Relaxed structures from a DFT study of In on Si's site at the Si core of the basal 90° Shockley partial in SiC (P63mc)

They can include metastable forms and reference structures, such as a clean host or a free molecule. Learned potentials proposed many of the starting structures, and made any amorphous part.

The defect in the dipole's cell (C448InSi447, charge +1), relaxed in r2SCAN:
896
Lattice="19.5527 -20.1928 -1.5565 17.7566 20.1928 1.5522 0 0 12.3107" pbc="T T T"
Si 8.974 -2.384 -0.185
C 8.889 -5.499 -0.064
C 17.575 -17.966 -0.014
Si 19.371 -17.341 -0.009
C 19.451 -15.449 -0.011
Si 15.936 -14.792 -0.01
Si 21.242 -14.824 -0.011
C 15.967 -12.905 -0.011
C 21.28 -12.922 -0.013
Si 14.204 -12.27 -0.013
Si 19.51 -12.287 -0.012
Si 24.851 -12.314 -0.02
C 14.203 -10.399 -0.014
C 19.519 -10.396 -0.012
C 24.863 -10.402 -0.014
Si 12.428 -9.784 -0.016
Si 17.741 -9.765 -0.012
Si 23.082 -9.76 -0.012
Si 28.432 -9.77 -0.015
C 12.411 -7.912 -0.02
C 17.72 -7.873 -0.011
C 23.074 -7.849 -0.009
C 28.442 -7.841 -0.008
Si 8.882 -7.347 -0.037
Si 14.171 -7.279 -0.013
Si 19.489 -7.241 -0.01
Si 24.855 -7.208 -0.008
Si 30.236 -7.222 -0.012
C 14.131 -5.403 -0.009
C 19.438 -5.351 -0.008
C 24.828 -5.298 -0.002
C 30.265 -5.304 -0.012
Si 10.644 -4.883 -0.02
Si 5.408 -4.809 -0.022
Si 15.875 -4.747 -0.007
Si 21.202 -4.708 -0.009
Si 32.086 -4.707 -0.006
Si 26.618 -4.647 0.04
C 10.653 -3.053 -0.009
C 5.49 -2.924 -0.019
C 15.775 -2.856 0.001
C 21.089 -2.811 -0.012
C 32.17 -2.797 -0.008
Si 13.989 -2.252 0.003
Si 3.79 -2.237 0.011
Si 19.266 -2.198 -0.006
Si 30.384 -2.156 -0.01
Si 24.654 -2.129 0.019
C 13.786 -0.365 0.027
C 19.057 -0.312 -0.004
C 30.669 -0.252 -0.021
C 36.004 -0.305 -0.007
C 26.569 -2.728 0.105
C 4.053 -0.345 0.071
Si 5.932 0.244 0.123
Si 11.991 0.229 0.071
Si 27.181 0.552 0.438
Si 9.406 0.205 1.202
C 8.071 -3.024 1.362
Si 25.073 0.545 1.435
C 8.966 2.095 1.413
C 20.23 -17.98 1.533
C 22.117 -15.466 1.529
C 16.804 -15.432 1.527
Si 23.918 -14.852 1.522
Si 18.583 -14.806 1.527
C 13.323 -12.879 1.526
C 18.62 -12.912 1.526
C 23.951 -12.941 1.521
Si 16.855 -12.279 1.526
Si 22.177 -12.297 1.525
C 11.548 -10.404 1.524
C 16.858 -10.397 1.526
C 22.189 -10.397 1.527
C 27.538 -10.415 1.523
Si 9.772 -9.797 1.521
Si 15.083 -9.773 1.525
Si 20.407 -9.763 1.528
Si 25.759 -9.762 1.526
C 9.765 -7.935 1.509
C 15.063 -7.891 1.524
C 20.39 -7.863 1.529
C 25.761 -7.839 1.53
Si 11.529 -7.319 1.524
Si 16.824 -7.255 1.528
Si 22.166 -7.229 1.53
Si 27.55 -7.204 1.538
C 6.255 -5.452 1.515
C 11.509 -5.46 1.528
C 16.773 -5.37 1.531
C 22.118 -5.333 1.532
Si 8.029 -4.873 1.456
Si 13.242 -4.784 1.529
Si 18.527 -4.725 1.532
Si 23.891 -4.684 1.534
Si 29.385 -4.675 1.54
C 2.888 -2.87 1.541
C 13.169 -2.894 1.542
C 18.415 -2.832 1.534
C 23.775 -2.787 1.535
C 29.459 -2.772 1.545
Si 6.372 -2.356 1.526
Si 11.396 -2.309 1.526
Si 16.611 -2.216 1.541
Si 21.937 -2.177 1.532
Si 33.124 -2.187 1.536
C 1.343 -0.317 1.55
C 21.69 -0.293 1.526
C 33.373 -0.289 1.517
Si 19.89 0.33 1.537
Si 35.175 0.336 1.531
C 14.382 2.177 1.55
C 19.723 2.222 1.54
Si 5.181 2.796 1.544
Si 10.752 2.756 1.515
Si 16.153 2.821 1.545
Si 21.463 2.87 1.538
C 5.246 4.696 1.535
C 10.687 4.658 1.531
C 16.067 4.712 1.542
C 21.392 4.753 1.542
C 31.916 4.78 1.543
Si 7.055 5.305 1.508
Si 12.468 5.313 1.54
Si 17.835 5.356 1.541
Si 23.139 5.414 1.546
Si 28.418 5.467 1.546
C 7.075 7.226 1.527
C 12.443 7.223 1.541
C 17.797 7.251 1.542
C 23.114 7.291 1.543
C 28.422 7.329 1.539
Si 10.653 7.848 1.538
Si 16.011 7.868 1.543
Si 21.337 7.893 1.542
Si 26.646 7.929 1.545
C 10.657 9.766 1.543
C 16.006 9.763 1.544
C 21.326 9.77 1.541
C 26.643 9.787 1.536
Si 14.229 10.397 1.544
Si 19.555 10.398 1.543
Si 24.865 10.392 1.538
C 14.251 12.305 1.548
C 19.57 12.289 1.544
C 24.865 12.257 1.534
Si 16.04 12.926 1.547
Si 21.346 12.902 1.542
C 21.388 14.783 1.543
C 27.561 -5.286 1.552
Si 27.662 -2.11 1.611
C 11.156 -0.42 1.592
C 16.394 -0.33 1.558
Si 3.153 0.303 1.567
Si 14.571 0.285 1.583
Si 29.935 0.395 1.561
C 3.35 2.194 1.551
C 30.081 2.285 1.558
C 24.9 2.397 1.553
Si 31.855 2.899 1.551
Si 26.647 3.009 1.598
C 26.657 4.86 1.569
C 16.096 14.822 1.55
Si 17.893 15.448 1.55
C 18.003 17.346 1.556
Si 16.256 17.99 1.554
C 6.744 -0.521 1.759
C 28.179 -0.249 1.758
C 8.276 -0.525 2.472
Si 8.808 -2.355 2.905
Si 8.882 -7.333 3.044
C 8.878 -5.475 3.019
Si 10.618 -4.827 3.049
Si 24.674 -2.123 3.043
C 30.83 -0.252 3.031
C 24.374 -0.24 2.999
Si 22.536 0.362 3.047
Si 7.941 2.718 2.972
C 7.952 4.64 3.026
C 17.576 -17.965 3.066
Si 19.368 -17.339 3.069
C 19.45 -15.448 3.067
Si 15.948 -14.778 3.066
Si 21.24 -14.822 3.066
C 15.974 -12.896 3.066
C 21.279 -12.921 3.064
Si 14.207 -12.271 3.066
Si 19.51 -12.287 3.066
Si 24.853 -12.316 3.058
C 14.205 -10.401 3.065
C 19.518 -10.396 3.067
C 24.865 -10.403 3.064
Si 12.431 -9.788 3.062
Si 17.74 -9.765 3.066
Si 23.083 -9.76 3.066
Si 28.433 -9.77 3.065
C 12.418 -7.922 3.058
C 17.719 -7.873 3.067
C 23.075 -7.848 3.068
C 28.444 -7.842 3.075
Si 14.173 -7.28 3.062
Si 19.488 -7.242 3.068
Si 24.857 -7.207 3.069
Si 30.236 -7.218 3.079
C 14.134 -5.404 3.064
C 19.435 -5.352 3.071
C 24.831 -5.295 3.07
C 30.265 -5.297 3.09
Si 5.409 -4.815 3.065
Si 15.875 -4.745 3.071
Si 21.199 -4.709 3.071
Si 32.09 -4.707 3.079
Si 26.62 -4.634 3.074
C 5.495 -2.937 3.073
C 10.575 -2.934 3.056
C 15.772 -2.852 3.078
C 21.082 -2.815 3.071
C 32.186 -2.807 3.084
C 26.569 -2.698 3.071
Si 3.784 -2.247 3.081
Si 13.981 -2.246 3.086
Si 19.264 -2.198 3.075
Si 30.417 -2.12 3.081
C 13.701 -0.365 3.14
C 3.969 -0.349 3.111
C 19.05 -0.314 3.074
C 36.011 -0.304 3.077
Si 5.765 0.241 3.147
Si 0.51 0.321 3.094
Si 17.248 0.312 3.086
Si 32.574 0.36 3.065
C 6.066 2.131 3.068
C 11.662 2.12 3.087
C 17.07 2.204 3.082
C 22.345 2.25 3.079
C 32.711 2.254 3.077
C 27.524 2.381 3.136
Si 2.487 2.831 3.093
Si 13.453 2.781 3.09
Si 18.822 2.845 3.078
Si 24.054 2.944 3.096
Si 34.487 2.873 3.078
Si 29.272 3.006 3.092
C 13.376 4.68 3.081
C 18.738 4.731 3.08
C 24.022 4.813 3.096
C 29.296 4.855 3.079
Si 9.757 5.275 3.065
Si 15.156 5.333 3.082
Si 20.495 5.378 3.08
Si 31.066 5.442 3.081
Si 25.772 5.462 3.098
C 9.756 7.204 3.076
C 15.121 7.237 3.082
C 20.46 7.266 3.08
C 25.764 7.325 3.085
Si 7.976 7.857 3.07
Si 13.332 7.856 3.082
Si 18.68 7.879 3.081
Si 23.988 7.915 3.082
Si 29.307 7.927 3.079
C 13.332 9.763 3.084
C 18.67 9.766 3.082
C 23.98 9.778 3.077
Si 11.553 10.41 3.083
Si 16.897 10.397 3.083
Si 22.208 10.396 3.08
C 11.57 12.335 3.089
C 16.918 12.296 3.085
C 22.215 12.275 3.08
Si 13.368 12.942 3.087
Si 18.699 12.918 3.084
Si 23.989 12.874 3.073
C 13.415 14.844 3.09
C 18.753 14.808 3.087
Si 20.539 15.429 3.085
Si 15.226 15.46 3.09
C 15.332 17.361 3.092
Si 18.913 17.979 3.095
Si 11.821 0.22 3.187
Si 27.873 0.569 3.441
Si 8.339 0.214 4.293
C 8.057 -3.004 4.496
Si 29.98 0.539 4.484
C 8.794 2.081 4.503
C 20.224 -17.979 4.61
Si 22.035 -17.359 4.612
C 22.115 -15.465 4.604
C 16.802 -15.433 4.605
Si 23.917 -14.851 4.597
Si 18.583 -14.807 4.606
C 13.32 -12.885 4.604
C 18.62 -12.913 4.605
C 23.95 -12.94 4.597
Si 16.855 -12.278 4.605
Si 22.176 -12.297 4.603
C 11.548 -10.403 4.6
C 16.858 -10.396 4.606
C 22.189 -10.397 4.605
C 27.537 -10.416 4.6
Si 9.772 -9.799 4.596
Si 15.083 -9.77 4.603
Si 20.408 -9.762 4.605
Si 25.759 -9.76 4.603
C 9.765 -7.938 4.582
C 15.062 -7.888 4.603
C 20.392 -7.861 4.607
C 25.76 -7.836 4.608
Si 11.528 -7.317 4.588
Si 16.824 -7.254 4.606
Si 22.168 -7.226 4.607
Si 27.545 -7.191 4.612
C 6.256 -5.458 4.597
C 11.508 -5.454 4.581
C 16.773 -5.37 4.609
C 22.125 -5.326 4.609
C 27.537 -5.257 4.621
Si 8.02 -4.864 4.556
Si 13.249 -4.795 4.603
Si 18.527 -4.725 4.611
Si 23.902 -4.674 4.607
Si 29.339 -4.616 4.613
C 2.89 -2.864 4.622
C 13.183 -2.916 4.613
C 18.414 -2.832 4.614
C 23.809 -2.767 4.6
C 29.338 -2.63 4.611
Si 11.415 -2.362 4.626
Si 6.376 -2.297 4.609
Si 16.613 -2.216 4.618
Si 21.948 -2.173 4.604
Si 33.139 -2.182 4.611
C 1.355 -0.317 4.646
C 16.409 -0.33 4.625
C 21.696 -0.292 4.586
C 33.387 -0.288 4.604
Si 14.597 0.287 4.641
Si 19.891 0.33 4.606
Si 35.173 0.337 4.616
Si 25.087 0.396 4.574
C 3.364 2.189 4.636
C 14.398 2.18 4.624
C 19.717 2.221 4.617
C 24.946 2.295 4.621
C 30.142 2.393 4.615
Si 10.683 2.683 4.599
Si 5.2 2.782 4.628
Si 16.161 2.824 4.621
Si 21.454 2.87 4.615
Si 31.892 2.941 4.615
C 10.653 4.617 4.611
C 5.253 4.686 4.616
C 16.071 4.713 4.62
C 21.388 4.755 4.618
C 31.938 4.811 4.617
C 26.653 4.851 4.635
Si 7.062 5.291 4.588
Si 12.451 5.293 4.617
Si 17.838 5.357 4.62
Si 23.13 5.428 4.622
Si 28.417 5.46 4.624
C 7.078 7.218 4.605
C 12.435 7.212 4.618
C 17.798 7.252 4.62
C 23.109 7.3 4.62
C 28.422 7.325 4.619
Si 10.651 7.848 4.615
Si 16.013 7.868 4.62
Si 21.334 7.896 4.619
Si 26.647 7.931 4.619
C 10.657 9.766 4.62
C 16.007 9.764 4.621
C 21.324 9.772 4.619
C 26.642 9.787 4.611
Si 14.23 10.399 4.622
Si 19.554 10.399 4.621
Si 24.866 10.394 4.615
C 14.252 12.306 4.625
C 19.569 12.289 4.623
C 24.866 12.262 4.611
Si 16.041 12.926 4.625
Si 21.344 12.902 4.62
C 16.097 14.822 4.627
C 21.387 14.782 4.622
Si 17.894 15.449 4.627
C 18.006 17.348 4.633
Si 16.26 17.99 4.632
Si 27.37 -2.07 4.657
C 6.592 -0.401 4.688
C 26.84 -0.235 4.725
Si 3.178 0.298 4.67
Si 26.653 2.995 4.651
C 11.025 -0.533 4.836
C 9.483 -0.553 5.513
Si 8.974 -2.384 5.97
C 17.568 -17.966 6.145
Si 19.367 -17.341 6.149
C 19.449 -15.45 6.146
Si 15.936 -14.792 6.14
Si 21.24 -14.824 6.145
C 15.967 -12.905 6.142
C 21.28 -12.922 6.143
Si 14.205 -12.268 6.141
Si 19.51 -12.287 6.144
Si 24.851 -12.313 6.136
C 14.203 -10.398 6.141
C 19.519 -10.396 6.144
C 24.863 -10.402 6.142
Si 12.428 -9.784 6.139
Si 17.741 -9.765 6.144
Si 23.082 -9.759 6.144
Si 28.432 -9.769 6.14
C 12.411 -7.912 6.135
C 17.72 -7.872 6.145
C 23.074 -7.849 6.146
C 28.442 -7.839 6.147
Si 8.882 -7.347 6.119
Si 14.171 -7.279 6.142
Si 19.49 -7.241 6.146
Si 24.855 -7.207 6.147
Si 30.236 -7.219 6.138
C 8.889 -5.499 6.091
C 14.131 -5.403 6.146
C 19.438 -5.35 6.148
C 30.265 -5.301 6.134
Si 10.644 -4.883 6.136
Si 5.408 -4.809 6.134
Si 15.875 -4.746 6.149
Si 21.202 -4.707 6.148
Si 32.085 -4.702 6.144
C 10.653 -3.053 6.146
C 5.489 -2.923 6.137
C 21.09 -2.81 6.148
C 32.172 -2.796 6.137
Si 30.392 -2.118 6.127
C 24.25 -0.258 6.107
C 30.723 -0.225 6.055
Si 22.494 0.356 6.134
Si 32.526 0.371 6.109
C 11.689 2.121 6.142
C 22.342 2.25 6.149
Si 7.952 2.722 6.091
Si 24.054 2.948 6.143
C 7.955 4.643 6.126
C 24.022 4.816 6.15
Si 9.758 5.279 6.145
Si 7.976 7.857 6.147
C 24.827 -5.295 6.152
Si 26.614 -4.64 6.174
C 15.775 -2.856 6.157
C 26.556 -2.716 6.216
Si 13.989 -2.253 6.159
Si 3.79 -2.237 6.167
Si 19.268 -2.197 6.152
Si 24.645 -2.124 6.164
C 13.786 -0.366 6.183
C 4.053 -0.345 6.228
C 19.061 -0.312 6.157
C 35.999 -0.304 6.161
Si 11.991 0.229 6.227
Si 0.496 0.323 6.174
Si 17.243 0.312 6.168
C 6.096 2.14 6.184
C 17.068 2.204 6.164
C 32.703 2.257 6.151
C 27.499 2.377 6.195
Si 13.465 2.793 6.154
Si 18.823 2.842 6.16
Si 34.483 2.872 6.156
Si 29.259 2.962 6.154
C 13.381 4.686 6.156
C 18.739 4.73 6.16
C 29.288 4.83 6.162
Si 15.159 5.337 6.157
Si 20.497 5.376 6.159
Si 31.059 5.433 6.154
Si 25.768 5.476 6.16
C 9.757 7.206 6.153
C 15.123 7.238 6.158
C 20.461 7.265 6.159
C 25.762 7.335 6.155
Si 13.333 7.855 6.156
Si 18.681 7.879 6.16
Si 23.986 7.918 6.158
Si 29.308 7.93 6.156
C 13.334 9.761 6.159
C 18.67 9.766 6.16
C 23.979 9.781 6.155
Si 11.555 10.405 6.159
Si 16.897 10.397 6.161
Si 22.207 10.397 6.157
C 11.576 12.323 6.164
C 16.918 12.297 6.164
C 22.215 12.275 6.157
Si 13.371 12.94 6.165
Si 18.699 12.919 6.163
Si 23.989 12.871 6.152
C 13.421 14.841 6.169
C 18.753 14.81 6.166
Si 20.539 15.432 6.164
Si 15.228 15.46 6.167
C 15.341 17.359 6.17
Si 18.913 17.979 6.177
Si 5.932 0.244 6.279
Si 27.178 0.552 6.388
Si 9.406 0.205 7.357
C 8.072 -3.025 7.517
C 28.26 -0.365 7.497
Si 8.029 -4.873 7.612
Si 29.933 0.391 7.588
Si 25.084 0.558 7.559
C 8.967 2.095 7.568
C 20.225 -17.981 7.69
C 22.115 -15.467 7.685
C 16.795 -15.434 7.682
Si 23.918 -14.853 7.677
Si 18.58 -14.808 7.683
C 13.326 -12.876 7.681
C 18.618 -12.914 7.682
C 23.95 -12.941 7.677
Si 16.853 -12.281 7.681
Si 22.176 -12.297 7.681
C 11.548 -10.403 7.68
C 16.857 -10.399 7.682
C 22.189 -10.396 7.683
C 27.538 -10.414 7.678
Si 9.771 -9.799 7.676
Si 15.083 -9.773 7.681
Si 20.407 -9.762 7.683
Si 25.759 -9.76 7.681
C 9.764 -7.937 7.665
C 15.063 -7.891 7.68
C 20.392 -7.862 7.685
C 25.761 -7.837 7.685
Si 11.529 -7.32 7.68
Si 16.824 -7.255 7.684
Si 22.168 -7.227 7.685
Si 27.548 -7.199 7.69
C 6.256 -5.452 7.671
C 11.509 -5.46 7.684
C 16.774 -5.37 7.687
C 22.122 -5.33 7.688
C 27.559 -5.275 7.698
Si 13.242 -4.784 7.684
Si 18.528 -4.725 7.688
Si 23.895 -4.678 7.69
Si 29.393 -4.687 7.691
C 2.887 -2.869 7.698
C 13.168 -2.894 7.697
C 18.415 -2.832 7.691
C 23.786 -2.778 7.694
C 29.475 -2.8 7.689
Si 6.373 -2.356 7.681
Si 11.396 -2.309 7.681
Si 16.611 -2.216 7.698
Si 21.944 -2.175 7.692
Si 33.108 -2.187 7.685
Si 27.682 -2.143 7.675
C 11.155 -0.42 7.748
C 1.341 -0.317 7.709
C 16.395 -0.331 7.715
C 21.708 -0.29 7.693
C 33.324 -0.285 7.677
Si 3.152 0.303 7.725
Si 14.571 0.285 7.739
Si 19.899 0.331 7.699
Si 35.153 0.338 7.693
C 3.349 2.194 7.707
C 14.383 2.178 7.706
C 19.727 2.222 7.698
C 30.073 2.281 7.689
C 24.908 2.404 7.692
Si 5.181 2.796 7.7
Si 10.752 2.756 7.671
Si 16.153 2.821 7.702
Si 21.468 2.87 7.694
Si 31.849 2.899 7.683
Si 26.642 3.062 7.712
C 5.245 4.696 7.691
C 10.687 4.658 7.686
C 16.067 4.712 7.698
C 21.396 4.753 7.699
C 31.916 4.78 7.694
C 26.648 4.9 7.696
Si 7.054 5.305 7.664
Si 12.468 5.313 7.695
Si 17.836 5.356 7.698
Si 23.143 5.413 7.702
Si 28.42 5.476 7.695
C 7.075 7.226 7.682
C 12.443 7.223 7.696
C 17.797 7.251 7.698
C 23.117 7.29 7.699
C 28.425 7.335 7.695
Si 10.653 7.848 7.694
Si 16.011 7.868 7.698
Si 21.339 7.892 7.698
Si 26.646 7.928 7.697
C 10.657 9.767 7.698
C 16.006 9.763 7.7
C 21.327 9.769 7.697
C 26.642 9.786 7.69
Si 14.229 10.397 7.7
Si 19.556 10.398 7.699
Si 24.865 10.392 7.693
C 14.251 12.305 7.704
C 19.571 12.289 7.7
C 24.865 12.257 7.689
Si 16.04 12.926 7.704
Si 21.346 12.902 7.697
C 16.095 14.822 7.707
C 21.388 14.784 7.699
Si 17.892 15.449 7.706
C 18.002 17.347 7.713
Si 16.255 17.991 7.711
C 6.744 -0.521 7.914
C 8.277 -0.525 8.627
Si 8.808 -2.355 9.061
Si 7.941 2.718 9.127
C 17.563 -17.966 9.221
Si 19.364 -17.341 9.225
C 19.446 -15.449 9.222
Si 15.942 -14.786 9.223
Si 21.238 -14.823 9.221
C 15.969 -12.903 9.222
C 21.278 -12.922 9.22
Si 14.205 -12.271 9.223
Si 19.508 -12.288 9.221
Si 24.853 -12.315 9.213
C 14.205 -10.401 9.221
C 19.518 -10.396 9.222
C 24.865 -10.403 9.219
Si 12.431 -9.788 9.218
Si 17.74 -9.766 9.221
Si 23.084 -9.758 9.221
Si 28.432 -9.769 9.22
C 12.418 -7.922 9.214
C 17.719 -7.874 9.223
C 23.078 -7.846 9.223
C 28.441 -7.84 9.229
Si 8.882 -7.334 9.199
Si 14.173 -7.28 9.218
Si 19.489 -7.242 9.224
Si 24.86 -7.203 9.224
Si 30.236 -7.224 9.234
C 8.878 -5.475 9.174
C 14.134 -5.404 9.219
C 19.437 -5.352 9.226
C 24.839 -5.287 9.225
C 30.264 -5.309 9.246
Si 5.409 -4.815 9.22
Si 10.618 -4.828 9.204
Si 15.874 -4.745 9.226
Si 21.201 -4.709 9.226
Si 32.084 -4.708 9.233
Si 26.63 -4.624 9.229
C 5.495 -2.938 9.228
C 10.575 -2.934 9.211
C 15.771 -2.852 9.233
C 21.086 -2.815 9.228
C 32.166 -2.798 9.239
C 26.602 -2.669 9.222
Si 3.785 -2.247 9.236
Si 13.98 -2.246 9.241
Si 19.266 -2.199 9.231
Si 30.378 -2.163 9.24
Si 24.701 -2.122 9.202
C 19.053 -0.315 9.23
C 30.665 -0.253 9.203
C 35.995 -0.304 9.234
C 24.451 -0.229 9.178
Si 17.249 0.312 9.242
Si 22.564 0.368 9.214
Si 32.538 0.377 9.219
C 6.066 2.131 9.223
C 11.662 2.12 9.242
C 17.072 2.205 9.238
C 22.359 2.252 9.236
C 32.683 2.256 9.232
Si 2.485 2.83 9.249
Si 13.453 2.781 9.245
Si 18.825 2.845 9.234
Si 34.478 2.874 9.232
Si 29.255 3.014 9.209
C 7.952 4.64 9.181
C 13.376 4.68 9.236
C 18.741 4.731 9.235
C 29.308 4.862 9.233
Si 9.757 5.276 9.22
Si 15.156 5.334 9.238
Si 20.498 5.377 9.236
Si 31.067 5.448 9.23
C 9.756 7.204 9.231
C 15.121 7.237 9.237
C 20.462 7.265 9.236
C 25.766 7.327 9.242
Si 7.976 7.858 9.225
Si 13.332 7.856 9.237
Si 18.681 7.879 9.236
Si 23.99 7.915 9.238
Si 29.309 7.929 9.235
C 13.332 9.763 9.239
C 18.671 9.766 9.237
C 23.981 9.778 9.233
Si 11.553 10.41 9.237
Si 16.897 10.398 9.238
Si 22.208 10.396 9.235
C 11.569 12.335 9.242
C 16.918 12.297 9.241
C 22.215 12.275 9.235
Si 13.366 12.943 9.242
Si 18.699 12.918 9.24
Si 23.989 12.874 9.228
C 13.411 14.848 9.245
C 18.753 14.809 9.243
Si 20.539 15.429 9.241
Si 15.221 15.463 9.245
C 15.321 17.366 9.248
C 13.7 -0.365 9.295
C 3.971 -0.349 9.266
Si 5.766 0.241 9.302
Si 11.821 0.22 9.343
Si 0.504 0.321 9.251
In 27.585 0.481 9.295
C 27.497 2.57 9.253
Si 24.072 2.939 9.251
C 24.031 4.808 9.252
Si 25.778 5.466 9.254
Si 18.911 17.979 9.252
Si 8.339 0.214 10.449
C 9.765 -7.939 10.738
Si 11.528 -7.317 10.743
C 11.508 -5.454 10.737
Si 8.02 -4.864 10.711
C 8.057 -3.004 10.651
C 21.707 -0.292 10.74
C 8.795 2.081 10.658
Si 7.062 5.292 10.743
C 20.225 -17.979 10.762
Si 22.036 -17.359 10.766
C 22.115 -15.465 10.759
C 16.797 -15.435 10.761
Si 23.917 -14.851 10.752
Si 18.581 -14.808 10.762
C 13.319 -12.889 10.761
C 18.619 -12.914 10.761
C 23.95 -12.94 10.752
Si 16.853 -12.281 10.762
Si 22.176 -12.297 10.757
C 11.549 -10.405 10.757
C 16.857 -10.398 10.76
C 22.189 -10.396 10.759
C 27.537 -10.416 10.755
Si 9.772 -9.8 10.752
Si 15.083 -9.771 10.759
Si 20.408 -9.761 10.76
Si 25.759 -9.76 10.758
C 15.062 -7.889 10.759
C 20.393 -7.86 10.762
C 25.76 -7.836 10.764
Si 16.824 -7.254 10.761
Si 22.17 -7.225 10.763
Si 27.543 -7.192 10.768
C 6.256 -5.458 10.752
C 16.773 -5.37 10.764
C 22.129 -5.325 10.764
C 27.535 -5.256 10.782
Si 13.248 -4.795 10.758
Si 18.527 -4.726 10.765
Si 23.908 -4.673 10.763
Si 29.342 -4.638 10.775
C 2.889 -2.864 10.777
C 13.182 -2.916 10.768
C 18.413 -2.833 10.768
C 23.822 -2.765 10.756
C 29.344 -2.669 10.782
Si 11.415 -2.362 10.781
Si 6.377 -2.297 10.764
Si 16.612 -2.216 10.772
Si 21.956 -2.174 10.76
Si 33.123 -2.188 10.768
C 6.593 -0.401 10.844
C 1.357 -0.317 10.797
C 16.407 -0.331 10.779
C 33.339 -0.285 10.761
Si 3.18 0.298 10.823
Si 14.596 0.287 10.796
Si 19.896 0.33 10.759
Si 35.159 0.337 10.77
Si 25.138 0.398 10.8
Si 30.161 0.54 10.757
C 3.364 2.188 10.79
C 14.398 2.18 10.778
C 19.723 2.222 10.772
C 24.964 2.291 10.789
C 30.078 2.347 10.774
Si 10.683 2.683 10.754
Si 5.201 2.781 10.783
Si 16.161 2.824 10.776
Si 21.462 2.87 10.772
Si 31.879 2.935 10.774
Si 26.662 3.014 10.82
C 10.653 4.617 10.766
C 5.253 4.686 10.771
C 16.071 4.714 10.775
C 21.393 4.754 10.774
C 31.92 4.797 10.774
C 26.652 4.867 10.809
Si 12.451 5.293 10.772
Si 17.838 5.357 10.774
Si 23.137 5.425 10.779
Si 28.42 5.459 10.782
C 7.078 7.219 10.76
C 12.434 7.212 10.774
C 17.798 7.252 10.775
C 23.113 7.298 10.776
C 28.425 7.324 10.775
Si 10.651 7.849 10.77
Si 16.013 7.869 10.775
Si 21.336 7.895 10.775
Si 26.648 7.926 10.779
C 10.657 9.767 10.775
C 16.006 9.764 10.777
C 21.325 9.771 10.774
C 26.643 9.783 10.769
Si 14.229 10.399 10.777
Si 19.555 10.398 10.776
Si 24.866 10.393 10.771
C 14.251 12.308 10.78
C 19.57 12.288 10.778
C 24.866 12.261 10.766
Si 16.04 12.927 10.78
Si 21.345 12.901 10.775
C 16.094 14.824 10.782
C 21.387 14.782 10.777
Si 17.892 15.45 10.783
C 18 17.35 10.789
Si 16.251 17.991 10.787
Si 27.404 -2.108 10.861
C 11.025 -0.533 10.991
C 26.953 -0.304 11.114
C 9.483 -0.553 11.668
Si 7.952 2.722 12.246
C 24.255 -0.263 12.28
Si 0.499 0.322 12.322
Si 17.241 0.311 12.32
Si 22.497 0.356 12.289
Si 32.545 0.372 12.308
C 6.097 2.14 12.339
C 11.689 2.121 12.297
C 17.068 2.204 12.317
C 22.348 2.249 12.306
C 32.686 2.254 12.311
Si 13.465 2.793 12.309
Si 18.823 2.842 12.313
Si 24.062 2.945 12.311
Si 34.481 2.872 12.315
C 7.956 4.643 12.281
C 13.381 4.686 12.311
C 18.739 4.73 12.313
C 24.025 4.812 12.311
C 29.287 4.819 12.321
Si 9.758 5.279 12.3
Si 15.159 5.337 12.312
Si 20.497 5.376 12.313
Si 31.055 5.429 12.319
Si 25.773 5.466 12.336
C 9.757 7.207 12.308
C 15.123 7.238 12.313
C 20.461 7.265 12.314
C 25.764 7.327 12.322
Si 7.976 7.857 12.302
Si 13.333 7.855 12.312
Si 18.68 7.879 12.314
Si 23.988 7.915 12.316
Si 29.307 7.928 12.312
C 13.334 9.76 12.314
C 18.67 9.766 12.315
C 23.98 9.779 12.31
Si 11.555 10.405 12.316
Si 16.897 10.398 12.316
Si 22.208 10.396 12.313
C 11.576 12.322 12.322
C 16.917 12.297 12.318
C 22.215 12.274 12.313
Si 13.369 12.94 12.32
Si 18.699 12.919 12.317
Si 23.99 12.871 12.307
C 13.418 14.844 12.324
C 18.753 14.81 12.32
Si 20.539 15.431 12.319
Si 15.226 15.461 12.323
C 15.329 17.364 12.326
Si 18.913 17.979 12.331
C 27.498 2.365 12.381
Si 29.24 2.953 12.353
